Simulation summary

Fe3AlSi2 (P4/mmm), face: (1 1 0); r2SCAN; surface energy of the lowest termination of (110) 2.22 J/m²
Sc8As3Se5 (I4/mmm), face: (1 1 0); r2SCAN; surface energy of the lowest termination of (110) 0.54 J/m²; work function of the lowest termination of (110) 3.11 eV
Sc4AgZn3 (R-3m), face: (1 1 0); r2SCAN; surface energy of the lowest termination of (110) 1.25 J/m²; work function of the lowest termination of (110) 3.79 eV
Ca2Bi (I4/mmm), face: (1 1 0); r2SCAN+rVV10; surface energy of the lowest termination of (110) 0.69 J/m²
ScCoC2 (P4/nmm), face: (1 1 0); r2SCAN; surface energy of the lowest termination of (110) 1.06 J/m²; work function of the lowest termination of (110) 3.20 eV
Ca2Ag2Hg (C2/m), face: (1 1 0); r2SCAN+rVV10; surface energy of the lowest termination of (110) 0.85 J/m²
Ti2WIn (P4/mmm), face: (1 1 0); r2SCAN; surface energy of the lowest termination of (110) 1.52 J/m²; work function of the lowest termination of (110) 4.41 eV